First-principles data

GGA-PBEsol predicts that the Ta2CN(11-20) surface [P-6m2] (t_film = 4.5 Å) has a density of states within about 0.2 eV of the Fermi level of 0.751 states/eV per atom.